compound, symmetry, theory, remark, result
YZn2Al, Amm2, SOGGA, doubtful: it includes the strain energy of another functional's geometry, formation energy -0.4 eV/atom
NbNi2Si2, I4/mmm, HSE06, -, density of states within about 0.2 eV of the Fermi level 0.289 states/eV per atom; shear modulus (Hill average) 95.75 GPa; Young's modulus (Hill average) 249.7 GPa; elastic constant C11 299.7 GPa; elastic constant C12 159.8 GPa; elastic constant C13 163.6 GPa
NbIrSi, F-43m, optB88-vdW, -, elastic constant C44 94.71 GPa; Poisson's ratio (Hill average) 0.324; longitudinal speed of sound in a polycrystal 5.604 km/s; transverse speed of sound in a polycrystal 2.859 km/s; elastic Debye temperature 366.4 K
CdSiN2, I-42d, HISS+SOC, -, theoretical smallest direct gap 4.373 eV